Calculated properties

We ran r2SCAN on a 3C-SiC crystal (F-43m) with 1.5×10²¹ nitrogen atoms per cubic centimeter incorporated on 3.12% of its carbon sites (non-SOC calculation, ordered array of neutral impurities, host at its undoped r2SCAN lattice constants) (remark: not checked against measurements) and found that its M_rms·V_cell for dopant scattering of electrons (q = 1.44 Å⁻¹, states 0.00 eV from E_c) is 37 eV Å³.

When a Zn atom (neighbours O at 1.88, 1.89 and 1.93 Å; nearest metal Ga at 2.77 Å; 2.05 Å from the defect) at an O vacancy (charge +2; the missing O was bonded to 1 In and 3 Zn; nearest metals Zn at 1.9 Å, Zn at 2.1 Å, In at 2.2 Å, Zn at 2.5 Å and Zn at 3.6 Å) in amorphous oxide with a metal composition of In:Ga:Zn = 1:1:4 is calculated with r2SCAN (remark: such values missed their lab check; a learned potential made the glass), the QCC C_Q for Zn-67 is 51.8 MHz and the η_Q is 0.19.

When polar orthorhombic (Pca21) Hf0.5Zr0.5O2 with Sr on 6.25% of the cation sites and compensating vacancies on 3.12% of the O sites (stress-free, one SQS (Hf15Zr15Sr2O62), homogeneous switching, polar layers become spacers and spacers become polar) is calculated with r2SCAN+rVV10 (remark: not checked against measurements), the ΔE_sw (switching barrier) is 57.1 meV per formula unit, the reaction energy of polarization switching, E_final − E_initial, without dopant rearrangement is 54.0 meV per formula unit and the spontaneous polarization P_s (half the switched charge along c) is 42.5 μC/cm2.

We ran RPBE//rev-vdW-DF2 on the reaction cyclo[CH2CH2CH2CH2CH2CH]* → cyclo[CH2CH2CH2CH2CHCH]* + H* on Mo(111) and found that its energy barrier for the surface reaction from the adsorbed initial state is 0.54 eV.

When gaseous (SiH3)2O⁺ (doublet, cation of: disiloxane) is calculated with ωB97X-D3(BJ), the maximum Hirshfeld spin population (α − β) of one monoatomic hydrogen ligand on the central silicon is 0.25 and the Hirshfeld spin population on the siloxo ligand is 0.59.

When the (P_Si + H_i) complex in 4H-SiC [P6_3mc] (4H polytype, charge state 0, point group Cs) is calculated with HSE06 at r2SCAN's lattice, the bond length r(H–P) in the defect centre is 1.593 Å.

We ran r2SCAN+rVV10 on a single Ta adatom on TiN(111), with a full layer of O in the places of the next N (remark: an idealized termination) and found that its shortest adatom–O bond length at the saddle point of the hop with the lowest activation energy is 1.86 Å, its z_TS − z_top(clean) for the lowest-barrier hop is 1.04 Å, its Bader partial charge at the lowest-barrier hop's transition state is 2.02 e and its unsigned Hirshfeld spin moment of the adatom in the transition state for the easiest hop is 0.00 μB.

When NH3 adsorption on Ge(100)-2×1 with a single Cl on each atom of every dimer (intact molecule, surface coverage 0.78 nm^-2) is calculated with HSE06-D3//r2SCAN+rVV10 (remark: not checked against measurements), the adsorption energy, defined as E(adsorbate/surface) − E(surface) − E(free adsorbate) is -0.42 eV.

We ran r2SCAN-D4//ωB97X-D3(BJ) on gaseous SiH2FI (name: fluoroiodosilane) and found that its adiabatic ionization energy (AIE) is 9.71 eV.

We ran rev-vdW-DF2 on Cl atom transfer from adsorbed CH3Cl to the Si-terminated TaSi2(10-12) surface, leaving CH3* (remark: not checked against measurements) and found that its energy change of the surface reaction, each species adsorbed on its own is -1.82 eV.

We ran HSE06 on r2SCAN geometries on an O atom (bonded to 3 In and 1 Zn at 1.94 to 2.20 Å) in amorphous oxide with a metal composition of In:Ga:Zn = 5:1:6 (melt-quench model no. 1, without defects) (remark: such values missed their lab check; a learned potential made the glass) and found that its nuclear quadrupole coupling constant C_Q of ¹⁷O is 2.95 MHz.

When gaseous CF2CFCF2 (name: pentafluoroallyl radical) is calculated with ωB97X-D3(BJ), the lowest Hirshfeld spin population on a single C atom is -0.05 and the highest Hirshfeld atomic spin density on any C atom is 0.39.

We ran HSE06//r2SCAN+rVV10 on the reaction H(surface) + 1/2 Br2(g) → Br(surface) + 1/2 H2(g) on H-terminated Si(110) surface, one H atop each top Si atom, after Br substitution of 0.8 H nm⁻² (simulation cell with a 1.25 nm² cross-section parallel to the surface) (remark: r2SCAN+rVV10 missed its lab check on metals) and found that its mean reaction energy between zero coverage and this coverage is -1.20 eV.

When the reaction N-H* + Ru(tmm)(CO)3 → N-Ru(CO)3(tmm·H)* (Ru(tmm)(CO)3 = tricarbonyl(trimethylenemethane)ruthenium) at a full inhibitor layer of butanal (bound by butanal → C4H8O*; 0.9 per nm²) on amorphous Si3N4 with 4.3 NH2 and 4.3 NH per nm² (1.16 nm² cell) is calculated with rev-vdW-DF2//r2SCAN+rVV10 (remark: not checked against measurements; from a constrained structure, not a true saddle; its edge-sharing tetrahedra may be unusually reactive; one patch of a glass that a learned potential made; the slab has a lower form; the true top may be higher), the E_TS − E(separated reactants) is 0.33 eV, the surface reaction barrier starting from the adsorbed state is 0.96 eV and the ΔE_TS, inhibited minus uninhibited surface, each at its best site is -0.06 eV.

When the gas-phase reaction Fe(CO)4(CNMe) → Fe(CO)3(CNMe) + CO (CNMe: methyl isocyanide) is calculated with a collision-limit estimate on r2SCAN-D4//PBE0-D3(BJ) (remark: not checked against measurements; a ground state's spin is unsure), the log₁₀ of the upper-bound high-pressure-limit rate coefficient in s⁻¹ at 200 °C is 0.0, the log₁₀ of the upper-bound high-pressure-limit rate coefficient in s⁻¹ at 300 °C is 3.5 and the log₁₀ of the upper-bound high-pressure-limit rate coefficient in s⁻¹ at 400 °C is 6.0.

When the reaction SiN(CH3)2* → N(CH3)2* + Si* on Si-terminated ZrSi2(021) (axes c < a < b) is calculated with harmonic transition-state theory on RPBE//rev-vdW-DF2, the base-10 logarithm of the forward reaction rate constant in s⁻¹ at 200 °C is -1.0, the base-10 logarithm of the forward reaction rate constant in s⁻¹ at 300 °C is 1.2, the base-10 logarithm of the forward reaction rate constant in s⁻¹ at 400 °C is 2.7 and the log₁₀(k_−1/s⁻¹), reverse step, per site with θ = 1 for each reacting adsorbate, T = 300 °C is 3.1.